First-principles data

Q: What does PBEsol on r2SCAN+rVV10 geometries give for the 7-cation-layer free-standing (0001) slab of hexagonal wurtzite GaN (P63mc) (2×2 cell of 35 Å², terminated by 3 OH⁻ (positive face) and 3 H⁺ (negative face), with 1 Ga replaced by Al in the surface cation layer at the positive face) (remark: not checked against measurements)?
A: The solution energy (taking up wurtzite AlN and giving off wurtzite GaN) is -0.503 eV per Al.

Task: estimate the PBEsol on r2SCAN+rVV10 geometries result for an isolated slab with 6 metal-atom layers built from bulk P21/c ZrO2 in the (111) orientation (Al-doped in the top cation layer, 2 Al on Zr sites and 1 oxygen vacancy per 49 Å², unpassivated) (remark: not checked against measurements).
Answer: Al incorporation energy with corundum as the source and monoclinic ZrO2 as the sink 0.684 eV per Al and doping-induced shift of the dopant-side vacuum level relative to the far-side vacuum level 0.25 eV